First-principles data

| crystal | space group | method | mean distance from Al to its 11 nearest neighbours [Å] |
|---|---|---|---|
| orthorhombic ordered Zr₂Al₀.₇₅In₀.₂₅ | Imm2, no. 44 | r²SCAN | 3.064 |